compound  space group  case  functional  remark  result
KCu2NbSe4  No. 6  point defect Ni(Cu) (site 2 of 2), substituted fraction x = 1/8  r²SCAN+rVV10  -  substitution energy 0.31 eV
Nb2WCN2  P-6m2  -  r²SCAN  -  volume 10.8 Å³ per atom
HfPtPdCu  No. 119  (100) facet, 9.9-Å-thick slab  r²SCAN  -  mean distance to the nearest neighbour 2.731 Å; distance between the film's outermost nuclei 8.022 Å; shortest distance between two atoms 2.695 Å
RbKMg2H6  P4/mmm  neutral H vacancy (site 2 of 3), 40-atom cell  GW (G0W0@HSE06)  -  theoretical widest gap near the Fermi level 2.363 eV; theoretical gap between filled and empty levels 2.185 eV
Mg2CdSe3  No. 9  -  HSE  -  density 4.060 g/cm³; mean distance to the nearest neighbour 2.586 Å; lattice constant a 7.358 Å; lattice constant b 12.74 Å; lattice constant c 7.365 Å; β of the conventional cell 109.5 °
Sb6S4Te5  No. 8  -  PET-MAD-S 1.6+D3(BJ) (machine-learned potential)  -  lowest optical phonon at the zone centre (negative if imaginary) 33.94 cm⁻¹
RhPdBi4  P4/mmm  (101) surface, 3.9 Å film  HSE  doubtful: it includes the strain energy of another functional's geometry  surface energy 0.45 J/m²
Ta2NiSi2  C2/m  -  GGA-PBEsol  -  volume 13.9 Å³ per atom
ordered In0.125Ga0.875P  No. 160  -  HSE  -  theoretical widest gap near the Fermi level 2.007 eV; theoretical gap between filled and empty levels 2.007 eV
CaIn5O8  No. 216  -  optB88-vdW  doubtful: the k-mesh, or the interpolation on it, may be too coarse  density of states within about 0.4 eV of the Fermi level 0.103 states/eV per atom
Mn8FeNi3As4  No. 215  -  GGA-PBEsol  -  volume 11.5 Å³ per atom
Ta3AlC2  P63/mmc  Cd substituting for Ta (3-fold site), 1 in 24  HSE  doubtful: it includes the strain energy of another functional's geometry  substitution energy 3.99 eV